Simulation summary

[r²SCAN] hexagonal diamond elemental silicon: bulk modulus K = 97 GPa; vs expt.: Si (diamond, Fd-3m): bulk modulus = 98 GPa
[GGA-PBE] InGaAlSb3 (P3m1): bulk modulus K = 42 GPa
[GFN1-xTB (tight binding)] Co3WSi8 (Cmmm) (remark: doubtful: it relaxed to a cell whose proportions differ from the given one's by over 8%): bulk modulus K = 159 GPa
[PET-MAD-S 1.6 (machine-learned potential)] MgHg2Se2Te (Immm): bulk modulus K = 55 GPa
[GGA-PBE] Tl3ClBr2 (P-6m2): bulk modulus K = 17 GPa
[GFN1-xTB (tight binding)] ordered GaP0.5As0.5 (R3m), lattice parameters set to In2PAs values: bulk modulus K = 28 GPa
[optB86b-vdW] molybdenum (Mo): bulk modulus K = 274 GPa; vs expt.: bulk modulus = 262.6 GPa (bcc, 298 K)
[MACE-MPA-0 (machine-learned potential)] NaAu2 (Fd-3m), at 2.5 GPa: bulk modulus K = 71 GPa
[GGA-PBEsol] Co2AgTa (P4/mmm): bulk modulus K = 232 GPa
[GGA-PBEsol] zinc-blende CdS (F-43m): bulk modulus K = 61 GPa; vs expt.: CdS (greenockite, P63mc): bulk modulus = 62.7 GPa (single crystal, 298 K, adiabatic)
[PET-OMat-S (machine-learned potential)] CoCu2Ni (P3m1): bulk modulus K = 167 GPa
[PET-MAD-S 1.6 (machine-learned potential)] Ca3AsBr3 (Pm-3m): bulk modulus K = 36 GPa
[MACE-MPA-0 (machine-learned potential)] Hf5CP4 (R-3m): bulk modulus K = 140 GPa
[SevenNet-l3i5 (machine-learned potential)] Al2CoTi (P3m1) (remark: doubtful: it relaxed to a cell whose proportions differ from the given one's by over 8%): bulk modulus K = 123 GPa
[PET-OMAD-S (machine-learned potential)] ordered Ge1.5Si1.5N4 (P3): bulk modulus K = 197 GPa
[PET-OMAD-S (machine-learned potential)] NbSiC2 (P3m1): bulk modulus K = 195 GPa